Simulation summary

With mBEEF, we obtain for Ti4MnSe8 [R-3m] a largest local spin magnetic moment μ_spin of 4.392 Bohr magnetons. Calculations on NiRe2O8 [P-3m1] with rVV10 yield a largest local spin magnetic moment μ_spin of 1.622 Bohr magnetons. Calculations on Ca5VO6 [C2/m] with SOGGA (remark: not the ground state) yield a largest local spin magnetic moment μ_spin of 2.439 Bohr magnetons. Calculations on CsCl-type ScCo with WC yield a largest local spin magnetic moment μ_spin of 0.199 Bohr magnetons.